Computed values

## β-Ga2O3 (C2/m) with Se on 1.11% of the O sites (6.3×10²⁰ cm⁻³), periodic array of neutral dopants, site beside 3 Ga (1 of them tetrahedral), at the undoped r2SCAN lattice, no spin-orbit coupling
r²SCAN results
remark: not checked against measurements
theoretical mean position of the Se p gap level above E_VBM: 0.66 eV
theoretical onset of the Se p impurity band in the band gap, measured from the valence band top: 0.55 eV
theoretical top of the Se p level in the gap, above the valence band edge: 0.76 eV
occupancy f of the Se-p gap level: 100 %
Se-atom weight of the Se p gap level: 35 %